First-principles data

h-BN in P63/mmc, O on N's site next to a vacancy of B, at the measured lattice, charge 0, spin 1, about C2v symmetry, nucleus: B with 3 N at 1.40 to 1.45 Å, 1.4 Å from the atom with the most spin, mean of 2 alike by r2SCAN on HSE06 geometries -> nuclear quadrupole coupling constant of ¹¹B 3.52 MHz, integrated spin magnetization in the atom's Voronoi volume 0.001 electrons